Formula & Space group & System & Theory & Remark & Result \\
\hline
Os (osmium) & P6_3/mmc, No. 194 & suspended (10-10)-oriented film, 3.09 nm in thickness,, 26-atomic-layer slab, Os termination on both sides, each cut 0.79 Å above the adjacent layer, 300 K, current ∥ [0001] & PBEsol on rescaled r2SCAN geometries & not checked against measurements; functionals differ widely on its moments & width-normalised ballistic conductance for a chemical potential shift of -0.2 eV 44.1 G₀/nm; width-normalised ballistic conductance for a chemical potential shift of -0.1 eV 42.6 G₀/nm; width-normalised ballistic conductance for a chemical potential shift of +0.1 eV 41.8 G₀/nm; width-normalised ballistic conductance for a chemical potential shift of +0.2 eV 41.4 G₀/nm \\
near-interface regular Ga–O bond, a-Al2O3 on a-InGa3Zn2O8 & - & 0.9 Å into the amorphous InGa3Zn2O8 from interface 2, total charge 0, reaction: Ga-O + H2O → Ga-OH + H-O & r2SCAN+rVV10 & one path at one site in one model; not checked against measurements & reverse barrier 0.81 eV \\
elementary step CO_ads → C_ads + O_ads at the Al-terminated Al3Ta(110) surface & - & - & optB88-vdW//rev-vdW-DF2 & not checked against measurements & ΔE_r (each adsorbed species calculated separately) -0.95 eV \\
Ru (elemental ruthenium) & P6_3/mmc, No. 194 & substitutional nickel (NiRu) & LAK + defect scattering theory & - & average residual resistivity per at.% over crystal directions, dilute limit 2.88 μΩ cm per at.% \\
wurtzite AlN with Mg on 16.7% of the cation sites and Ta on 8.33% of the cation sites & - & (0001) film at -2% biaxial strain, one quasi-random Al36Mg8Ta4N48 cell, lowest unconstrained path found for polarization reversal in 48 formula units & DFT (LDA) & not checked against measurements & switching barrier E_b 90.7 meV per formula unit \\
the gas-phase dissociative ionization e⁻ + WCl5(NCO) → WCl4(NCO)⁺ + Cl + 2 e⁻ & - & - & ωB97M-V//ωB97X-D3(BJ) & not checked against measurements & thermodynamic threshold energy at 0 K 10.52 eV \\
clean Ir(111) surface & - & surface Ir atom (bonded to 9 Ir, and to P of the adsorbate; 0.1 Å above the adsorbate-free surface's top heavy atom) beside intact adsorbed PH3, 0.98 nm⁻² coverage & RPBE ΔSCF on r2SCAN+rVV10 geometries & its lab check passed, but had no case like this; at best metastable, as a reacted form is lower & E_B(Ir 4f7/2) (E_F = 0, calibrated to one experimental line) 60.71 eV; Ir 4f7/2 chemical shift referenced to the substrate's own Ir 4f7/2 line -0.10 eV \\
isolated neutral Ar–Re atom pair & - & energies in the center-of-mass system, collision at zero impact parameter, lowest state found & scalar-relativistic LDA & not checked against measurements; lacks spin-orbit coupling, which matters here & distance of closest approach r_0 at E = 1 eV 2.241 Å; distance of closest approach r_0 at E = 3 eV 1.936 Å; distance of closest approach r_0 at E = 10 eV 1.620 Å; distance of closest approach r_0 at E = 30 eV 1.356 Å; distance of closest approach r_0 at E = 100 eV 1.072 Å \\
2H-WSe2 & P63/mmc & Na on W's site & r2SCAN+rVV10 with HSE06 band edges & such peaks were too low in GaN & free-to-bound emission peak (radiative hole capture, initial q = -2) 0.88 eV \\
amorphous Si4O5N2 & - & reaction Si-O + HF → Si-F + H-O of one molecule with one Si-O bond, at one 1.64 Å bond picked for a low transition state, with the attacked Si bonded to 3 O and 1 N, and the leaving O to 2 Si at an angle of 94° to the bond & r2SCAN on r2SCAN+rVV10 geometries & not checked against measurements; a learned potential made the glass & energy of the unreacted molecule adjacent to the bond vs. the isolated molecule and guest-free glass -0.40 eV \\
carbon-doped oxide (SiCOH) with one CH3 for every three Si (amorphous Si30C10O55H30 model) & - & reaction Si-O + HF → Si-F + H-O of one molecule with one Si-O bond, single typical site: bond length 1.6 Å, Si under attack with 4 O neighbors, departing O with 2 Si neighbors and a bond angle of 164° & r2SCAN+rVV10 & the glass is a bond-switching model; the highest of 2 saddles; a higher saddle may lie on the way & ZPE correction to the barrier measured from the separated reactants (free gas and empty glass) 0.02 eV \\
ZrO2 (Pca2₁) & - & (101) thin film under +3% epitaxial strain, equal biaxial, single-domain, Cartesian 1 along the longest lattice vector, 3 along +P with fluorite as the zero of polarization & DFT (LDA) & not checked against measurements & piezoelectric modulus e31 -2.62 C/m2; piezoelectric modulus e32 -2.00 C/m2; piezoelectric modulus e15 -0.24 C/m2; piezoelectric modulus e24 0.94 C/m2 \\
Si-N bond scission by aqueous HCl in Si(NH2)3-NH2 (a model cluster for Si3N4) & - & 3 additional explicit water molecules, 1 M preassociated etchant, direct pathway without adduct formation & r2SCAN-D4/SMD//B3LYP-D4 & this method missed its lab check; a lower path may exist; ωB97M-V's Si-N barriers are far below those from measured etch rates & maximum Gibbs energy rise from the reactants or any minimum to a later transition state at 25 °C 54.0 kJ/mol; log10(k_Eyring/s⁻¹) per bond at 25 °C with 1 mol/L pre-associated etchant 3.3 \\
gas-phase dissociation GaMe2(Me-amd) → GaMe(Me-amd) + CH3 & - & Me-amd: N,N'-dimethylacetamidinato & ωB97M-V//ωB97X-D3(BJ) & not checked against measurements & bond dissociation energy at 0 K 3.33 eV \\
B3 aluminium arsenide & - & nickel replacing aluminum (NiAl) & DFT (r2SCAN) & - & distance between Ni and its nearest neighbor As in the -1 charge state 2.36 Å; nickel displacement from the lattice site in the -1 charge state 0.12 Å; distance between Ni and its nearest neighbor As in the -2 charge state 2.34 Å; nickel displacement from the lattice site in the -2 charge state 0.04 Å \\
dissociation of adsorbed HCl into Cl* and H* on Mo(110) at a Cl precoverage of 8.9 nm⁻² & - & simulation cell of 1.12 nm² in the surface plane & harmonic transition-state theory on rev-vdW-DF2 & this method missed its lab check on clean surfaces' barriers; the barrier may be too high, as the path starts above the reactants' lowest state; the layer rearranges into a higher form than its reference, and a lower one may exist & base-10 logarithm of the forward reaction rate constant in s⁻¹ at 200 °C 4.8; base-10 logarithm of the forward reaction rate constant in s⁻¹ at 300 °C 6.0; base-10 logarithm of the forward reaction rate constant in s⁻¹ at 400 °C 6.8; log10 γ (reaction probability per gas-phase collision with the surface, no blocking by the layer, 300 °C) -6.4 \\
adsorbed Ni monomer on Si(100)-(2×1) with one H at each end of every surface dimer & - & not restricted to non-reactive adsorption & rev-vdW-DF2 & the same calculation in r2SCAN+rVV10 missed its lab check; an atom lies within the surface; it reacts with the surface, and a lower structure may well be missing; the program warned about an electronic state & −E_ads, relative to the free atom (positive for stable adsorption) 4.23 eV \\
methylated amorphous SiO2 (a model of SiOCH), with 2.8 Si-CH3 and 1.4 OH per nm² & - & reaction O-H* + RuCpEt(CO)2 → O-Ru(C5H5)(CO)2* + C2H6 (RuCpEt(CO)2 = dicarbonyl(cyclopentadienyl)(ethyl)ruthenium) at a full inhibitor layer of (dimethylamino)trimethylsilane (bound by SiMe3(NMe2) + H* → SiC3H9* + C2H7N; 0.7 per nm²), 1.45 nm² cell & rev-vdW-DF2//r2SCAN+rVV10 & not checked against measurements; one patch of a glass that a learned potential made; the slab may have a lower form & energy of the adsorbed products relative to the separated reactants 0.17 eV; reaction energy from the separated reactants to the separated products 0.43 eV \\
isolated neutral Mg–Ba atom pair & - & lowest potential curve found, separated-atom asymptote set to zero & scalar-relativistic LDA & not checked against measurements & E_int at R = 3 Å 0.390 eV; E_int at R = 3.25 Å 0.071 eV; E_int at R = 3.5 Å -0.144 eV \\
the reaction Cu(CH3CH(CH2)CH3)* + H* → Cu* + CH3CH(CH3)CH3* on Al-terminated θ-CuAl2(001) & - & - & RPBE//rev-vdW-DF2 & a lower minimum lies just before the saddle & activation energy relative to the separately adsorbed reactants 0.74 eV \\
gas-phase reaction Pt(CO)3 → Pt(CO)2 + CO & - & - & a collision-limit estimate on PBE0-D3(BJ) & not checked against measurements & log₁₀ of the upper-bound high-pressure-limit rate coefficient in s⁻¹ at 200 °C 6.6; log₁₀ of the upper-bound high-pressure-limit rate coefficient in s⁻¹ at 300 °C 8.5; log₁₀ of the upper-bound high-pressure-limit rate coefficient in s⁻¹ at 400 °C 9.9 \\
aqueous-phase rupture of the Hf–O linkage in Hf(OH)3-OHf(OH)3, a cluster mimicking HfO2, by a pair of HF molecules & - & microsolvated by 3 additional H2O, c(preassociated etchant) = 1 mol/L, entering ligand first adds to the metal center & ωB97M-V/SMD//B3LYP-D4 & this method missed its lab check; includes the metal's uptake of water; the metal may hold too few waters; forms with a further bridge, which can be much lower, were left out & electronic energy of the third intermediate relative to the separated reactants (with the bond whole and a new group other than water on the metal) -244.7 kJ/mol; relative electronic energy of TS4 (Hf–O bond breaking, separated reactants set to zero) -236.3 kJ/mol; relative electronic energy of the product complex (separated reactants set to zero) -267.2 kJ/mol \\
amorphous Ga-Zn oxide (Ga:Zn = 1:5) & - & Zn atom (with a share of the trapped electrons; neighbours O at 1.95 and 1.99 Å; nearest metal Zn at 2.39 Å; 1.36 Å from the defect) at an O vacancy (charge 0; the missing O was bonded to 4 Zn; nearest metals Zn at 1.4 Å, Zn at 1.9 Å, Zn at 1.9 Å, Ga at 3.3 Å and Zn at 3.5 Å) & LAK on r2SCAN geometries & such values missed their lab check; a learned potential made the glass & ⁶⁷Zn quadrupole coupling C_Q (eQV_zz/h) 39.8 MHz; electric-field-gradient (EFG) asymmetry η 0.78 \\
LuPd3 & Pm-3m & r2SCAN structure & LAK + Boltzmann transport with a constant mean free path & not checked against measurements & orbital contribution to the transverse MR ratio (3-axis avg., B·λ = 100 T·nm) 0.28 %; orbital contribution to the transverse MR ratio (3-axis avg., B·λ = 1000 T·nm) 15 %; longitudinal orbital magnetoresistance Δρ/ρ at Bℓ = 100 T nm, averaged over three axes 0.18 %; longitudinal orbital magnetoresistance Δρ/ρ at Bℓ = 1000 T nm, averaged over three axes 9.5 % \\
Si-N bond scission by aqueous NH3 in Si(NH2)3-NHSiH3 (a model cluster for Si3N4) & - & 3 additional explicit water molecules, 1 M etchant, associative mechanism & B3LYP-D4/C-PCM & this method missed its lab check; ωB97M-V's Si-N barriers are far below those from measured etch rates & G(top) − G(bottom) at 25 °C for the two points that set the ωB97M-V barrier 113.5 kJ/mol \\
Pca2_1 Hf0.5Zr0.5O2(001) ferroelectric capacitor with IrAl(110) top and bottom electrodes in short circuit & - & 8 cation planes thick, ordered alloy, CsCl-type IrAl strained to fit the film, abrupt single-domain model, polarization counted from cubic fluorite, at the interface that the polarization points toward & r2SCAN+rVV10 & not checked against measurements & d(outermost film cations–first electrode plane) 2.55 Å; buckling of the first electrode layer 0.53 Å; areal Bader charge density of the nearer half of the electrode -0.84 e/nm²; average Bader charge per O atom in the film's outermost O layer -1.34 e; maximum O–cation rumpling at the film's termination (positive for O outward) 0.64 Å \\
amorphous In-Zn-O with In:Zn = 2:1 & - & O atom (bonded to 3 In and 1 Zn; 2.84 Å from the defect) at an O vacancy holding two H (charge +2; as one H on metal and a hydroxyl; the missing O was bonded to 4 In; nearest metals In at 2.1 Å, In at 2.2 Å, In at 2.7 Å, In at 3.1 Å and In at 3.5 Å) & HSE06 on r2SCAN geometries & such values missed their lab check; a learned potential made the glass; the sign means little, as η is near 1 & C_Q(¹⁷O) 3.53 MHz \\
Co at the Σ11 (332)[1-10] STGB in fcc Cu & - & taking the place of copper atoms, 3.34 solute atoms per square nanometre & DFT-PBEsol & the solute's site lies off the boundary plane & magnetic moment of the Co solute 1.39 μ_B \\
am-InGaZnO4 & - & O atom (bonded to 3 In; 3.59 Å from the defect) at an O vacancy holding one H (charge -1; as H on metal; the missing O was bonded to 2 Ga and 1 Zn; nearest metals Ga at 1.9 Å, Zn at 2.1 Å, Ga at 2.7 Å, Ga at 3.1 Å and Zn at 3.4 Å) & DFT (r2SCAN) & such values missed their lab check; a learned potential made the glass; it may ionize in a larger cell; metals trap two of the electrons, and in HSE06 such forms are almost never as stable as charge +1 & C_Q(¹⁷O) 4.69 MHz; electric-field-gradient (EFG) asymmetry η 0.50 \\
(31-41) twin interface in hcp Ti & - & - & r2SCAN + Landauer transport & this method missed its lab check; may depend on the cell's size & RA product 3.37 fΩ m²; average probability of electron reflection 67.0 %; conductance per area from the Landauer formula 0.1990 ×10¹⁵ S/m² \\
the aqueous equilibrium [GeCl3(OH)] + Cl⁻ + H⁺ ⇌ [GeCl4(H2O)] & - & - & ωB97M-V/SMD//B3LYP-D4 with 12 explicit outer waters & not checked against measurements, and ωB97M-V/SMD's mean absolute error on binding constants is 1.8 log units; a structure keeps a stray imaginary mode; a species often fell apart among outer waters & base-10 logarithm of the equilibrium constant at 25 °C -5.7; standard free energy of reaction (ΔG°_r, 25 °C) 32.4 kJ/mol \\
Σ31 (7-32)[11-2] symmetric tilt grain boundary in bcc Ta & - & - & r2SCAN + Landauer transport & this method missed its lab check & RA product 0.643 fΩ m²; average probability of electron reflection 52.8 %; conductance per area from the Landauer formula 0.8210 ×10¹⁵ S/m² \\